Calculated properties

r²SCAN run on monoclinic HfO2 (space group P21/c), interstitial C, net spin 1 μB at charge +3 and 0 μB at charge +2, in a metastable form at charge +2 (remark: one charge is never the lowest (negative U); such energies were too low in their lab check) finished: vertical photoluminescence energy for electron capture at charge +3 = 1.19 eV
r²SCAN run on alpha-quartz SiO₂ (space group P3₂21, #154), substitutional Al on the Si site, total magnetic moment 1 μB for q = 0 and 0 μB for q = -1 (remark: such energies were too low in their lab check) finished: vertical photoluminescence energy for electron capture at charge 0 = 5.13 eV, vertical photoionisation energy for hole release from charge state 0 = 1.48 eV